Within r2SCAN meta-GGA, HoCoSi (space group Pnma) is found to have a plasma frequency of 2.22 eV, a rms Fermi velocity of 2.11 ×10⁵ m/s, a resistivity times mean free path of 22.6 ×10⁻¹⁶ Ω m², a lowest plasma frequency of 1.91 eV, a highest plasma frequency of 2.53 eV and a resistivity times mean free path along best axis of 18.2 ×10⁻¹⁶ Ω m².

Within r2SCAN meta-GGA, LaSc4Au5 (space group P4/mmm) is found to have a colour CIELAB (L*) of 72, a colour CIELAB (a*) of 3, a colour CIELAB (b*) of 10 and a colour CIELAB (C*) of 11.

Mg$_{2}$PtSn$_{2}$ intermetallic (space group P$\bar{1}$) was studied in r2SCAN meta-GGA, where its elastic constant (C11) equals 80.8 GPa, its elastic constant (C12) equals 46.8 GPa, its elastic constant (C13) equals 40.7 GPa, its elastic constant (C22) equals 116 GPa, its elastic constant (C23) equals 41.9 GPa and its elastic constant (C33) equals 74.4 GPa.

Within r²SCAN+U, the lithium hafnium vanadium fluoride LiHf$_{2}$VF$_{11}$ (space group C2/m) is found to have an electrons per atom (filled shells, Hf 5d) of 1.4, a band centre from the valence band top (filled shells, Hf 5d) of -7.76 eV, an electrons per atom (filled shells, V 3d) of 3.4, a band centre from the valence band top (filled shells, V 3d) of -0.66 eV, an electrons per atom (filled shells, F 2p) of 5.6 and a band centre from the valence band top (filled shells, F 2p) of -6.63 eV.

Within r2SCAN meta-GGA, LaNi$_{2}$GeSb (space group P4/nmm) is found to have an elastic constant (C11) of 194 GPa, an elastic constant (C12) of 63.6 GPa, an elastic constant (C13) of 83.6 GPa, an elastic constant (C33) of 168 GPa and an elastic constant (C66) of 43.7 GPa.

the bismuth magnesium vanadium oxide BiMgVO$_{5}$ (space group P2$_{1}$/c) was studied in r2SCAN meta-GGA, where its elastic constant (C46) equals 9.7 GPa.

Within HSE06 hybrid DFT, the silver molybdenum bromide Ag$_{3}$MoBr$_{8}$ (space group C222) is found to have a sizes of the largest moments within atomic spheres (Mo) of 2.09 μB, a sizes of the largest moments within atomic spheres (Ag) of 0.27 μB and a sizes of the largest moments within atomic spheres (Br) of 0.20 μB.

Fe2RhCu (space group Cmmm) was studied in r2SCAN meta-GGA, where its site moments (Fe) equals 3.15 μB, its site moments (Rh) equals 0.79 μB and its site moments (Cu) equals 0.08 μB.